Computed values

formula, space group, theory, volume [Å³/atom]
MoRe2Os5C2, P-6m2, DFT (r2SCAN), 12.6